TbNiSi3 (131) surface (Cmmm, orthorhombic); PET-MAD; E_ads(CO, molecular) (MLIP energies and geometries) -1.97 eV